DFT results

β-ZrF4(-111), top Zr atom (originally bonded to 6 F) carrying 4 acac (the surface has 4 F fewer), 1.80 nm² cell | r2SCAN+rVV10 (remark: a state may be metastable) | Bader charge of the Zr atom 2.80 e | total ligand charge by Bader partitioning -2.39 e | outward displacement of the Zr atom 1.64 Å | bond length from the Zr atom to its nearest bonded surface atom 2.17 Å | N_b(Zr–surface), remaining 2
β-ZrF₄ (100) surface, top Zr atom (originally bonded to 6 F) carrying 2 Br (the surface has 2 F fewer), simulation cell with a 1.54 nm² cross-section parallel to the surface | r2SCAN+rVV10 (remark: a state may be metastable) | Bader charge of the Zr atom 2.64 e | total ligand charge by Bader partitioning -1.08 e | outward displacement of the Zr atom 0.07 Å | bond length from the Zr atom to its nearest bonded surface atom 2.11 Å | N_b(Zr–surface), remaining 5
rutile TiO2 (P42/mnm), Zr on Ti's site | r2SCAN | zirconium Bader net charge at a total defect charge of 0 2.70 e
ordered In₀.₁₂₅Al₀.₈₇₅N (Cm, no. 8), Zr substituting for In, atomically ordered alloy | r2SCAN | zirconium Bader net charge at a total defect charge of +1 2.30 e
4H-SiC (P6₃mc, no. 186), Zr substituting for C, substitutional site 2a, coordination number 4 with Si ligands, mean bond length at the site 1.89 Å | r2SCAN | zirconium Bader net charge at a total defect charge of +4 1.34 e | zirconium Bader net charge at a total defect charge of +3 1.29 e | zirconium Bader net charge at a total defect charge of +2 1.21 e | zirconium Bader net charge at a total defect charge of +1 1.05 e | zirconium Bader net charge at a total defect charge of 0 0.87 e | zirconium Bader net charge at a total defect charge of -1 1.04 e
rutile GeO2 (P42/mnm), Zr on Ge's site | r2SCAN | zirconium Bader net charge at a total defect charge of 0 2.73 e
YAl₃N₄ (Cm, no. 8), Zr substituting for Y, atomically ordered alloy | r2SCAN | zirconium Bader net charge at a total defect charge of +1 2.25 e
fluorinated (-111)-oriented slab of monoclinic ZrO₂ with 18.0 × 10¹⁴ fluorine atoms per cm², top Zr atom (originally bonded to already come out onto the surface, 6.4 Å from its site, and has 6 F), 1.33 nm² cell of a rebuilt version of the surface | r2SCAN+rVV10 (remark: the surface has many rebuilt forms, and lower ones may exist; the surface is metastable, as it has a lower form) | Bader charge of the Zr atom 2.82 e | bond length from the Zr atom to its nearest bonded surface atom 2.21 Å
2H-WS₂ (P6₃/mmc, no. 194), Zr substituting for W | r2SCAN+rVV10 | zirconium Bader net charge at a total defect charge of 0 1.87 e | zirconium Bader net charge at a total defect charge of -1 1.85 e | zirconium Bader net charge at a total defect charge of -2 1.82 e
AlAs, Zr substituting for Al | r2SCAN | zirconium Bader net charge at a total defect charge of +1 1.80 e
As₂Se₃ (C2/m, no. 12), Zr substituting for As, Wyckoff letter i, multiplicity 4, bonded to 6 Se, mean bond length 2.68 Å | r2SCAN+rVV10 | zirconium Bader net charge at a total defect charge of +1 2.01 e | zirconium Bader net charge at a total defect charge of -1 1.95 e
ZnTe, Zr substituting for Zn | r2SCAN+rVV10 | zirconium Bader net charge at a total defect charge of +2 1.77 e | zirconium Bader net charge at a total defect charge of +1 1.57 e | zirconium Bader net charge at a total defect charge of 0 1.37 e | zirconium Bader net charge at a total defect charge of -1 1.15 e
BiSbTe₃ (P2/m, no. 10), Zr substituting for Bi, atomically ordered alloy | r2SCAN+rVV10 | zirconium Bader net charge at a total defect charge of +1 1.79 e